Computed values

1. ilmenite-type magnesium metagermanate, W_Ge defect, 1-in-8 replacement: r2SCAN+D3(BJ)-ATM (remark: doubtful: the run may have ended in a false, metastable or unconverged electronic or spin state) calculated HOMO-LUMO energy gap ΔEHL 0.000 eV
2. ordered In₀.₈₇₅Al₀.₁₂₅P₀.₂₅Sb₀.₇₅ (Pm), Mg_In defect (site 3 of 7), 1-in-14 replacement: hybrid DFT (HSE06) calculated HOMO-LUMO energy gap ΔEHL 0.000 eV
3. ZrPdSi (Pnma), Sc_Zr defect, 1-in-8 replacement: mBEEF calculated HOMO-LUMO energy gap ΔEHL 0.000 eV
4. ordered LiIn₀.₅Ga₀.₅Se₂ (I4̄), v_In (q = 0) defect, supercell of 40 atoms: HLE17 calculated HOMO-LUMO energy gap ΔEHL 0.000 eV
5. WMo3S2Te6 (Cm), neutral Te vacancy (site 1 of 6), 24-atom cell: hybrid DFT (HSE06) calculated HOMO-LUMO energy gap ΔEHL 0.000 eV
6. TaVO₅ (Pnma), Ge_V defect, 1-in-4 replacement: DFT (r2SCAN) calculated HOMO-LUMO energy gap ΔEHL 0.000 eV
7. ordered In₀.₇₅Ga₀.₂₅Se (Cm), Ge_In defect (site 3 of 3), 1-in-12 replacement: r2SCAN+D3(BJ) calculated HOMO-LUMO energy gap ΔEHL 0.000 eV
8. AgCu₂BiF₈ (I422), Fe_Cu defect, 1-in-4 replacement: hybrid DFT (HSE06) calculated HOMO-LUMO energy gap ΔEHL 1.522 eV, total spin magnetic moment of the cell 7 Bohr magnetons, largest on-site spin moment 3.532 Bohr magnetons
9. Ga₇P₄AsSb₂ (Cm), v_Ga (q = 0) defect (site 3 of 7), supercell of 28 atoms: BLYP calculated HOMO-LUMO energy gap ΔEHL 0.000 eV
10. Mg₂Y₃CrS₈ (R3̄m), As_S defect (next to 1 Mg and 3 Y), 1-in-16 replacement: DFT (PBEsol) (remark: doubtful: the moment doesn't fit the electron count, so bands are partly filled on this k-mesh) calculated HOMO-LUMO energy gap ΔEHL 0.000 eV
11. ordered Ga₀.₂₅Al₀.₇₅Sb (Amm2), Sbᵢ (q = 0) defect, supercell of 32 atoms: hybrid DFT (HSE06) calculated HOMO-LUMO energy gap ΔEHL 0.000 eV
12. Cs₃Y₃Zn₃BiSe₈ (Cmcm), dopants far apart: SOGGA calculated HOMO-LUMO energy gap ΔEHL 0.000 eV
13. In5Ga2As7 (R3m), Ge substituting for Ga (site 1 of 2), 25% Ge: BEEF-vdW calculated HOMO-LUMO energy gap ΔEHL 0.000 eV
14. WMo3Se6Te2 (Cm), P substituting for Se (site 6 of 6), 1 in 12: optB88-vdW calculated HOMO-LUMO energy gap ΔEHL 0.000 eV
15. stannite copper cadmium tin selenide (I4̄2m), Cr_Sn defect, 1-in-4 replacement: DFT (PBEsol) calculated HOMO-LUMO energy gap ΔEHL 0.000 eV
16. GaAl₅As₄Sb₂ (P3m1), v_As (q = 0) defect (site 3 of 4), supercell of 48 atoms: HISS calculated HOMO-LUMO energy gap ΔEHL 0.000 eV